At the PET-OMAD-S (machine-learned potential) level, Mg2Cd4Se3S2Te (Cm) shows a polycrystalline shear wave velocity of 1.754 km s⁻¹ and a Debye temperature derived from elastic moduli of 195.5 K. At the r2SCAN level, a (101) slab of NbRu3Ge2 (P4/mmm) (slab thickness = 5.7 Å) shows a density of states within about 0.2 eV of the Fermi energy of 0.676 states/eV per atom. According to Stillinger-Weber (force field), CdZnSeTe (Cc) has a cell volume per atom of 28.0 Å³/atom. According to r2SCAN, a (100) slab of GdMn2Si2 (I4/mmm) (slab thickness = 7.7 Å) has a density of states within about 0.2 eV of the Fermi energy of 0.505 states/eV per atom, a spin polarization around the Fermi energy of 8.71 % and a largest local spin magnetic moment μ_spin of 7.308 Bohr magnetons. At the r2SCAN level, a (10-10) slab of In6N3PAs2 (P31m) (slab thickness = 11.5 Å) shows an E_surf of 0.19 J m⁻². At the HSE06 level, ScNi6Si6 (P6/mmm) shows an elastic modulus C33 of 462.7 GPa, an elastic modulus C44 of 95.70 GPa and a ν_VRH of 0.293. According to r2SCAN+D4, Sr_Cs in Cs2InF5 (P4/mmm) (on 1 of 8 sublattice sites) has an energy of substitution of 0.07 eV. According to HISS, a (10-10) slab of In3PAs2 (P-3m1) (slab thickness = 13.7 Å) (remark: doubtful: it includes the strain energy of another functional's geometry) has an E_surf of 0.67 J m⁻². According to TM, Hf_Sc (next to 2 As, 3 P and 1 Sb) in Sc6P3As2Sb (P-1) (on 1 of 18 sublattice sites) (remark: doubtful: it includes the strain energy of another functional's geometry) has an energy of substitution of 0.33 eV. According to HSE06, a (010) slab of Pd5Se4 (P21/c) (slab thickness = 4.6 Å) has a computed VBM–CBM gap of 0.00 eV. According to r2SCAN, Ge_Te in NiAs-type magnesium telluride (with 2.78% germanium) has a total magnetic moment per cell of 2 Bohr magnetons. At the PBEsol level, WPt3 (P63/mmc) shows a density of states within about 0.4 eV of the Fermi energy of 0.614 states/eV per atom. According to rVV10, a 2D sheet of TaPtS2Se2 (Cm) (4-layer stack) has a computed VBM–CBM gap of 0.00 eV. According to MACE-MPA-0+D3(BJ) (machine-learned potential), a 2D sheet of Sb2OSSe (C2/m) (1-layer) has an energy of cleavage of 0.51 J m⁻². According to PBEsol, neutral V_P (site 3 of 4) in TaNbP2 (C2) (36-atom cell, chemical potentials of the pure elements) (remark: doubtful) has a formation energy of 4.38 eV. According to BEEF-vdW, neutral V_Ba (next to 4 Au and 3 Cu) in Ba2AuCu (Pmc21) (32-atom cell, chemical potentials of the pure elements) (remark: doubtful: it includes the strain energy of another functional's geometry) has a formation energy of 1.58 eV.